## Ag4OSe (space group P4mm)
GGA-PBEsol results
remark: doubtful: the gap is so narrow that the bands may be inverted
mean electron mass: 0.15 electron masses

## rhombohedral YIn$_3$GaN$_5$ (space group R3m)
SOGGA results
remark: doubtful: the gap is so narrow that the bands may be inverted
mean electron mass: 0.07 electron masses

## rhombohedral ZnCN$_2$ (space group R$\bar{3}$m)
r²SCAN results
mean electron mass: 0.67 electron masses

## MgZn3Te2SSe (space group Amm2)
DFT-LDA results
mean electron mass: 0.11 electron masses

## triclinic ordered ZrS$_2$Br$_{1.5}$Cl$_{0.5}$ (space group P1)
DFT-LDA results
mean electron mass: 2.27 electron masses

## rhombohedral BaSnTe$_2$ (space group R$\bar{3}$m)
DFT-LDA results
mean electron mass: 0.19 electron masses

## monoclinic SbScSeSTe (space group Cm)
r2SCAN+D3(BJ) results
mean electron mass: 0.86 electron masses

## monoclinic K$_2$CaSn$_2$S$_4$ (space group C2/m)
GGA-PBEsol results
mean electron mass: 0.43 electron masses

## cubic KSrAs (space group F$\bar{4}$3m)
MS2 results
mean electron mass: 0.22 electron masses

## tetragonal Rb$_2$KTeH (space group P4/mmm)
mTASK results
mean electron mass: 0.48 electron masses

## rhombohedral ordered Sc$_{0.5}$In$_{0.25}$Al$_{0.25}$N (space group R$\bar{3}$m)
DFT-LDA results
mean electron mass: 0.51 electron masses

## cubic Au$_3$TaSe$_4$ (space group P$\bar{4}$3m)
GGA-PBEsol results
mean electron mass: 0.17 electron masses

## rhombohedral ordered Zn$_{0.8}$Hg$_{0.2}$S (space group R3m)
GGA-PBEsol results
mean electron mass: 0.13 electron masses

## KAg2InCl6 (space group R-3)
MGGAC results
mean electron mass: 0.66 electron masses

## monoclinic Cu$_2$CdSiSe$_3$Te (space group Cm)
GGA-PBEsol results
mean electron mass: 0.05 electron masses

## rhombohedral GeBiTe$_3$ (space group R$\bar{3}$)
HSE06+D3(BJ) results
mean electron mass: 0.11 electron masses